{"formula": "SrF2", "sg": "Pnma", "xc": "HSE06", "computed direct gap E_g^dir [eV]": 9.42, "computed E_g^SOC [eV]": 9.40}
{"formula": "monoclinic cesium copper iron chloride (CsCuFe2Cl8)", "sg": "C2/m", "xc": "HSE06", "computed direct gap E_g^dir [eV]": 1.65}
{"formula": "SrZnPoO5", "sg": "C2/c", "xc": "HSE06", "computed direct gap E_g^dir [eV]": 2.08, "computed E_g^SOC [eV]": 2.08, "computed lowest direct bandgap including spin-orbit interaction [eV]": 2.12}
{"formula": "C26H36Al2Cl6N2", "sg": "P-1", "xc": "HSE06", "computed direct gap E_g^dir [eV]": 1.93, "computed E_g^SOC [eV]": 1.91}